Calculated properties

Within PBEsol on HSE06 geometries, a complex of a Zr-on-La substitution and a Si-on-La substitution in A-La2O3 (charge +1, spin 1/2, about Cs symmetry, nucleus: Zr with 5 O at 2.04 to 2.45 Å and 1 Si at 3.09 Å, part of the defect and with the most spin) (remark: this charge is never the stable one) is found to have a net spin on the atom (in its Voronoi cell) of 0.444 electrons.

O vacancy in the vicinity of the a-SiO2/a-Al2O3 interface (5.2 Å into the amorphous Al2O3 from interface 1) was studied in r2SCAN (remark: one site in one model; a metastable level in HSE06; the glass itself may hold the carrier; a nearby site is lower; a lower state of another sort isn't counted; includes a wider rearrangement of the stack; a lower structure may be missing; the same calculation in HSE06 missed its lab check), where its transition level above valence band of amorphous Al2O3 (+2/+1) equals 3.78 eV.

Within ωB97M-V/SMD//B3LYP-D4, the aqueous cleavage of the Si-C bond of SiF3-C2H5 (a cluster model of a low-k film, as made or after a plasma) by HF2⁻ (3 further explicit waters, etchant at 1 mol/L, associative path) (remark: this method missed its lab check) is found to have a gas-phase electronic part of the Gibbs energy barrier at 25 °C of 65.8 kJ/mol, a continuum solvation part of the Gibbs energy barrier at 25 °C of -22.1 kJ/mol, a zero-point part of the Gibbs energy barrier at 25 °C of 6.4 kJ/mol, a thermal enthalpy part of the Gibbs energy barrier at 25 °C of -3.3 kJ/mol and an entropic (-TΔS) part of the Gibbs energy barrier at 25 °C of 63.2 kJ/mol.

Within r2SCAN, an O atom (bonded to 2 In and 1 Zn; to 2 In, 1 Ga and 1 Zn without the defect; 2.87 Å from the defect) at an O vacancy (charge +2; the missing O was bonded to 2 Ga and 2 Zn; nearest metals Ga at 2.0 Å, Zn at 2.4 Å, Ga at 2.8 Å, Zn at 2.9 Å and Zn at 3.3 Å) in a-InGaZnO (In:Ga:Zn = 1:4:1) (remark: such values missed their lab check; a learned potential made the glass) is found to have a quadrupole coupling C_Q of ¹⁷O of -2.23 MHz and a field-gradient asymmetry η of 0.88.

Within HSE06, an Ag-on-Ti substitution in tetragonal TiSrO3 (net spin 0 μB at charge +1 and 1 μB at charge 0) (remark: the same atoms are lower as another defect; one charge is never the lowest (negative U); depends on the cell's size; may include a distortion of the host itself) is found to have a transition level above valence band (+1/0) of 0.95 eV and a transition level below conduction band (+1/0) of 2.40 eV.

An O atom (bonded to 1 In, 2 Ga and 1 Zn; 3.43 Å from the defect) at an O vacancy (charge 0; the missing O was bonded to 2 In and 2 Ga; nearest metals Ga at 1.6 Å, In at 2.0 Å, In at 2.2 Å, Ga at 2.2 Å and Zn at 3.5 Å) in a-InGaZnO (In:Ga:Zn = 2:3:1) was studied in r2SCAN (remark: such values missed their lab check; a learned potential made the glass), where its quadrupole coupling C_Q of ¹⁷O equals -2.86 MHz and its field-gradient asymmetry η equals 0.55.

Within r2SCAN ΔSCF on r2SCAN+rVV10 geometries, a surface As atom (bonded to 2 Ga and In, and to Ga of the adsorbate; 0.4 Å below the adsorbate-free surface's top heavy atom) beside reacted GaMe3 (split into C2H6Ga (on As) and CH3 (on Ga)) on bare In0.5Ga0.5As(110) (coverage 0.69 per nm²) (remark: its lab check passed, but had no case like this; the alloy is an ordered stand-in; other products may be lower) is found to have a core-level As 3d5/2 binding-energy shift (relative to the substrate's own line) of 0.20 eV, an initial-state part of the As 3d5/2 shift (relative to the substrate's own line) of 0.02 eV and a final-state (screening) part of the As 3d5/2 shift (relative to the substrate's own line) of 0.18 eV.

An O atom (bonded to 3 In and 1 Zn; 2.99 Å from the defect) at interstitial H (charge -1; as H on metal; nearest metals Zn at 1.7 Å, Zn at 1.8 Å, Zn at 2.8 Å, Zn at 3.0 Å and In at 3.0 Å) in a-InGaZnO (In:Ga:Zn = 1:1:2) was studied in LAK on r2SCAN geometries (remark: such values missed their lab check; a learned potential made the glass; usually not the lowest form at this charge), where its quadrupole coupling C_Q of ¹⁷O equals 1.90 MHz.

Within PW6B95-D3(BJ)//ωB97X-D3(BJ), the exchange reaction WH(O)F3(g) + AlH3(g) → WH2(O)F2(g) + AlH2F(g) (remark: not checked against measurements) is found to have a reaction enthalpy at 298 K of -71.0 kJ/mol.

interstitial H near the interface of Hf0.5Zr0.5O2/SiO2 on Si(001) (1.7 Å into the amorphous SiO2 from interface 2, the first interface of SiO2 with Hf0.5Zr0.5O2, bonded to 1 O at charge +1, bonded to 2 Hf at charge -1) was studied in HISS (remark: one site in one model; one charge is only metastable; its depth differs with its charge; the same calculation in HSE06 missed its lab check), where its transition level above valence band of Si (0/-1) equals -1.58 eV.

Within rev-vdW-DF2, an ordered monolayer of the carboxylic acid C9H18O2 (R-COOH → RCOO* + H*, R = octyl, H* on a surface anion) on clean (110) facet of RuO2 (3.4 molecules per nm², 2 per cell) (remark: this kind of calculation missed its lab check; r2SCAN+rVV10's magnetism here may be an artefact; such changes were mostly too negative; without spin, though the layer may be magnetic) is found to have a change in work function on coating of -0.85 eV.

Be on In's site next to a vacancy of P in zinc-blende InP (F-43m) (charge 0, Cs symmetry) was studied in HSE06 at r2SCAN's lattice, where its mean distance from Be to 3 P neighbours (for the defect's Be, 64-site cell, one k-point) equals 2.172 Å.

W on Hf's site next to interstitial O in monoclinic HfO2 (P21/c) (charge +1, spin 1/2, about C1 symmetry, nucleus: Hf with 7 O at 2.05 to 2.27 Å, 3.05 Å from the atom with the most spin) was studied in HSE06 (remark: this charge is never the stable one; the isotropic part lacks core polarization), where its principal ¹⁷⁷Hf hyperfine value (smallest in size) equals -10.1 MHz, its principal ¹⁷⁷Hf hyperfine value (middle in size) equals -10.6 MHz and its principal ¹⁷⁷Hf hyperfine value (largest in size) equals -11.4 MHz.

Within LAK on r2SCAN geometries, an In atom (bonded to 5 O; to 6 O without the defect; 3.27 Å from the defect) at interstitial H (charge +1; as a hydroxyl; nearest metals In at 2.7 Å, Zn at 2.9 Å, In at 3.0 Å, Zn at 3.0 Å and In at 3.0 Å) in a-InGaZnO (In:Ga:Zn = 2:2:1) (remark: such values missed their lab check, which had only other elements; a learned potential made the glass; includes a lasting rearrangement of the glass) is found to have a quadrupole coupling C_Q of ¹¹⁵In of 120 MHz.

Within r2SCAN, the I interstitial in Ti2N (P42/mnm, No. 136) (most stable site, I next to 8 Ti and 3 N, host Ti/N displaced off the lattice sites) is found to have a vibrational energy ħω of I in the fixed host (lowest of three modes) of 17 meV, a vibrational energy ħω of I in the fixed host (middle of three modes) of 25 meV and a vibrational energy ħω of I in the fixed host (highest of three modes) of 31 meV.

Within HSE06-D3(BJ)//r2SCAN+rVV10, the reaction C2H5* + H* → C2H6(g) (recombinative desorption) at a threefold atom at the trench's edge and the dimer atom that it bears (Ga-C2H5 and As-H) on otherwise clean GaAs(001)-β2(2×4) surface (2.55 nm² cell) (remark: r2SCAN+rVV10 missed its lab check on barriers; a higher saddle may lie on the way; the surface rearranged as it relaxed) is found to have an activation barrier of 1.79 eV and a reverse barrier (from the adsorbed products) of 2.00 eV.

Within HISS, B on N's site in h-BN (P63/mmc) (net spin 1 μB at charge -1 and 0 μB at charge -2) is found to have a mass-weighted displacement ΔQ between the charge states (-1/-2) of 3.09 amu^½ Å and a largest displacement of an atom between the charge states (-1/-2) of 0.63 Å.

Within one-shot HSE06 on r2SCAN+rVV10 orbitals and geometries, a free-standing (100) film of 8 cation layers cut from tetragonal (P42/nmc) Hf0.5Zr0.5O2 (indexed on a 3.6 × 3.6 × 5.2 Å cell, Hf and Zr in alternate planes, with 1 × (3 O replaced by 2 N) on each face per 37 Å² cell) (remark: not checked against measurements; it may have no barrier to the lower form; only metastable) is found to have a surface energy (mean of both faces, relative to the crystal and free NH3 and H2O at 0 K) of 3.23 J/m² and an energy relative to the bulk monoclinic (P21/c) phase and free NH3 and H2O at 0 K of 1060.6 meV per cation.

Within optB86b-vdW on r2SCAN geometries, Fe migration by the vacancy mechanism in TiSi (Pnma) (on Ti's site, paired with a vacancy of Ti, axes b < c < a) (remark: the same calculation in r2SCAN missed its lab check) is found to have an activation energy of diffusion at a fixed vacancy concentration of 2.79 eV.

The band of the antisymmetric C-H stretch of CH3 bonded to N (the higher in wavenumber of 2 such; 4 modes per cell) at the reacting site after the step O-H* + Hf(NMe2)4 → O-Hf(NMe2)3* + HNMe2 on 4H-SiC(0001):OH (1 OH per top Si) (1.0 nm² cell) was studied in r2SCAN+rVV10 (remark: not checked against measurements; an idealized termination; the product may have lower forms), where its infrared intensity (per cell, field normal to the surface) equals 8.3 km/mol.

the exit-channel complex of the protolysis RuClF4(g) + HCl(g) → RuCl2F3(g) + HF(g) (quartet) was studied in ωB97X-D3(BJ), where its entropy at 298 K and 1 bar relative to the separated reactants equals -125.5 J/(mol K), its total Hirshfeld charge on the first reactant's atoms equals -0.12 e and its net spin population on the first reactant's atoms equals 2.76.

The reaction Ge-O + CH3OH → Ge-OCH3 + H-O of one molecule with one Ge-O bond in GeO2 with an amorphous structure (at one 1.74 Å bond picked as typical, with the attacked Ge bonded to 4 O, and the leaving O to 2 Ge at an angle of 126° to the bond) was studied in rev-vdW-DF2 on r2SCAN+rVV10 geometries (remark: barely checked against measurements; a learned potential made the glass; other bonds change too; probably about 0.2 eV too low, to judge by coupled cluster on molecules; the highest of 2 saddles; includes the molecule's move from another atom, where it may react more easily), where its activation barrier (from the molecule's lowest state beside the bond) equals 1.37 eV.

Within PBEsol on HSE06 geometries, N on O's site next to Sc on Zr's site in monoclinic ZrO2 (P21/c) (charge -1, spin 1/2, on the O site with 4 Zr at a mean 2.21 Å, about C1 symmetry, nucleus: O with 2 Zr at 2.05 to 2.13 Å and 1 Sc at 2.07 Å, 2.64 Å from the atom with the most spin) (remark: this charge is never the stable one) is found to have an isotropic ¹⁷O hyperfine coupling a of -11.4 MHz, an axial ¹⁷O hyperfine coupling b (A∥ = a + 2b) of -9.14 MHz, a quadrupole coupling eQVzz/h of ¹⁷O of 0.85 MHz and a net spin on the atom (in its Voronoi cell) of 0.057 electrons.

Within r2SCAN on HSE06 geometries, a complex of a Zr-on-Si substitution and a F-on-O substitution in alpha-quartz SiO2 (P3221, No. 154) (charge 0, spin 1/2, about C1 symmetry, nucleus: Zr with 3 O at 1.92 to 1.95 Å and 1 F at 2.24 Å, part of the defect and with the most spin) (remark: hardly checked against measurements for such a metal; this charge is never the stable one; much of the isotropic part may be the PAW potential's error; the isotropic part is numerically unsure by about 3 MHz; the orbital term is left out, and may be large; the isotropic part lacks core polarization; in a test radical the isotropic part was over 25% off the all-electron value) is found to have an isotropic ⁹¹Zr hyperfine coupling a of -322 MHz.